Computed values

Formula & Symmetry & Theory & Remark & Energy of mixing from SrInN and SrAuN in the P4/nmm structure [meV/atom] \\
\hline
Au₃InSr₄N₄ & I4mm, No. 107 & HSE & doubtful: it includes the strain energy of another functional's geometry & -2.990 \\